| Compound | Space group | Case | Functional | Remark | Result |
|---|---|---|---|---|---|
| ZrN | Fm-3m | In migration by the vacancy mechanism, on N's site, paired with a vacancy of N, rich limits set by the pure elements or spontaneous vacancies, ignoring other compounds | r2SCAN | this method missed its lab check; diffusion in real samples may be far faster | diffusion activation energy at the equilibrium vacancy concentration under Zr-rich conditions 2.96 eV; diffusion activation energy at the equilibrium vacancy concentration under N-rich conditions 5.18 eV |
| HfN | Fm-3m | Os migration by the vacancy mechanism, on Hf's site, paired with a vacancy of Hf, rich limits set by the pure elements or spontaneous vacancies, ignoring other compounds | PBEsol on r²SCAN geometries | the same calculation in r2SCAN missed its lab check; diffusion in real samples may be far faster | diffusion activation energy at the equilibrium vacancy concentration under Hf-rich conditions 4.55 eV; diffusion activation energy at the equilibrium vacancy concentration under N-rich conditions 2.65 eV |
| MoC | P6̄m2, no. 187 | Pd diffusion via vacancies, Mo-site species + V_Mo pair, chemical-potential range cut off by elemental precipitation or spontaneous vacancies, stability against other compounds not imposed | PBEsol on r²SCAN geometries | the same calculation in r2SCAN missed its lab check; diffusion in real samples may be far faster | diffusion activation energy at the equilibrium vacancy concentration under Mo-rich conditions 8.95 eV; diffusion activation energy at the equilibrium vacancy concentration under C-rich conditions 8.50 eV |
| ScAl | Pm3̄m, no. 221 | Hf diffusion via vacancies, Sc-site species + V_Sc pair, chemical-potential range cut off by elemental precipitation or spontaneous vacancies, stability against other compounds not imposed | PBEsol on r²SCAN geometries | the same calculation in r2SCAN missed its lab check; the whole cell distorts, so it may depend on the cell's size; diffusion in real samples may be far faster | diffusion activation energy at the equilibrium vacancy concentration under Sc-rich conditions 3.07 eV; diffusion activation energy at the equilibrium vacancy concentration under Al-rich conditions 2.13 eV |
| Ti₃SiC₂ | P6₃/mmc, no. 194 | Y diffusion via vacancies, substitutional on the Si site, paired with V_Si | RPBE on r²SCAN geometries | the same calculation in r2SCAN missed its lab check; diffusion in real samples may be far faster | Q with thermal equilibrium vacancies (relative to bulk Si) 2.95 eV |
| OsAl | Pm-3m | Ru migration by the vacancy mechanism, on Os's site, paired with a vacancy of Os, rich limits set by the pure elements or spontaneous vacancies, ignoring other compounds | optB86b-vdW on r²SCAN geometries | the same calculation in r2SCAN missed its lab check; an upper bound; diffusion in real samples may be far faster | diffusion activation energy at the equilibrium vacancy concentration under Os-rich conditions 4.12 eV; diffusion activation energy at the equilibrium vacancy concentration under Al-rich conditions 3.38 eV |
| VN | P-6m2 | Be migration by the vacancy mechanism, on V's site, paired with a vacancy of V, rich limits set by the pure elements or spontaneous vacancies, ignoring other compounds | r2SCAN | this method missed its lab check; a structure wasn't relaxed in its final electronic state; diffusion in real samples may be far faster | diffusion activation energy at the equilibrium vacancy concentration under V-rich conditions 6.10 eV; diffusion activation energy at the equilibrium vacancy concentration under N-rich conditions 3.39 eV |
| MoP | P6̄m2, no. 187 | Cd diffusion via vacancies, Mo-site species + V_Mo pair, chemical-potential range cut off by elemental precipitation or spontaneous vacancies, stability against other compounds not imposed | r2SCAN | this method missed its lab check; a structure wasn't relaxed in its final electronic state; a saddle isn't fully relaxed; diffusion in real samples may be far faster | diffusion activation energy at the equilibrium vacancy concentration under Mo-rich conditions 5.88 eV; diffusion activation energy at the equilibrium vacancy concentration under P-rich conditions 4.46 eV |
| HfB2 | P6/mmm | Si migration by the vacancy mechanism, on Hf's site, paired with a vacancy of Hf, rich limits set by the pure elements or spontaneous vacancies, ignoring other compounds | r2SCAN | this method missed its lab check; may not be converged with the cell's size; diffusion in real samples may be far faster | diffusion activation energy at the equilibrium vacancy concentration under Hf-rich conditions 8.25 eV; diffusion activation energy at the equilibrium vacancy concentration under B-rich conditions 5.04 eV |
| TiSi₂ | Cmcm, no. 63 | Pd diffusion via vacancies, replacing silicon, paired with a silicon vacancy, axes a < c < b, rich limits from the pure elements or spontaneous vacancy formation, competing compounds not considered | PBEsol on r²SCAN geometries | the same calculation in r2SCAN missed its lab check; diffusion in real samples may be far faster | diffusion activation energy at the equilibrium vacancy concentration under Ti-rich conditions 1.48 eV; diffusion activation energy at the equilibrium vacancy concentration under Si-rich conditions 2.49 eV |
| W2C | P-31m | Mg migration by the vacancy mechanism, on W's site, paired with a vacancy of W, rich limits set by the pure elements or spontaneous vacancies, ignoring other compounds | r2SCAN | this method missed its lab check; diffusion in real samples may be far faster | diffusion activation energy at the equilibrium vacancy concentration under W-rich conditions 4.54 eV; diffusion activation energy at the equilibrium vacancy concentration under C-rich conditions 4.49 eV |
| ZrB₂ | P6/mmm, no. 191 | Sn diffusion via vacancies, Zr-site species + V_Zr pair, chemical-potential range cut off by elemental precipitation or spontaneous vacancies, stability against other compounds not imposed | optB86b-vdW on r²SCAN geometries | the same calculation in r2SCAN missed its lab check; may not be converged with the cell's size; diffusion in real samples may be far faster | diffusion activation energy at the equilibrium vacancy concentration under Zr-rich conditions 9.98 eV; diffusion activation energy at the equilibrium vacancy concentration under B-rich conditions 6.82 eV |